Simulation summary

## Ti3TaAl2C2 (P3m1), (11-20) surface, 7.6 Å film
hybrid DFT (HSE06) results
E_vac − EF: 3.19 eV

## Ba2PdGa2, (001) slab, ≈11-Å-thick layer with the outermost Ga substituted by Al, indices in the ordered crystal's lattice basis
DFT (r2SCAN) results
E_vac − EF: 2.43 eV

## PdAg (P-6m2), (11-20) surface, 4.2 Å film
DFT-PBEsol results
E_vac − EF: 4.61 eV

## Ti5In2Sn (I4/mmm), (100) surface, 8.3 Å film
DFT (r2SCAN) results
E_vac − EF: 4.22 eV

## Zr8Sn, (110) slab, ≈14-Å-thick layer, film plane {100} in the underlying cubic frame
hybrid DFT (HSE06) results
E_vac − EF: 3.91 eV

## Zr2Ag3 (P4/nmm), (100) surface, 5.2 Å thick film
hybrid DFT (HSE06) results
E_vac − EF: 3.67 eV

## SrMgAu5 (I-4m2), (100) surface, 10.7 Å thick film
hybrid DFT (HSE06) results
E_vac − EF: 4.26 eV

## YPt4Ge, (001) slab, ≈14-Å-thick layer with the outermost Y substituted by Lu, indices in the ordered crystal's lattice basis
HISS results
E_vac − EF: 4.13 eV

## Ti4VGe3 (I4/mcm), (101) surface, 6.6 Å thick film
HSE12s results
E_vac − EF: 3.81 eV

## HfTa2Mn3 (P4/mmm), (110) surface, 6.5 Å film
DFT-PBEsol results
E_vac − EF: 4.60 eV

## Sc4FeGa (C2/c), (010) surface, 11.5 Å thick film
DFT (LDA) results
E_vac − EF: 3.46 eV

## Nb2WRuO8 (Cmmm), (010) surface, 6.9 Å thick film
DFT-PBEsol results
E_vac − EF: 5.15 eV

## CoGaGe (F-43m), (110) surface, 5.9 Å thick film
BEEF-vdW results
E_vac − EF: 4.85 eV

## HfTe4 (P4/mcc), (110) surface, 13.8 Å thick film
r2SCAN+rVV10 results
E_vac − EF: 4.57 eV

## BaSr4Zn (P4/mmm), (110) surface, 8.5 Å thick film
HISS results
E_vac − EF: 2.56 eV

## CeCoC2 (Cc), (010) surface, 7.8 Å thick film
r2SCAN+rVV10 results
E_vac − EF: 3.07 eV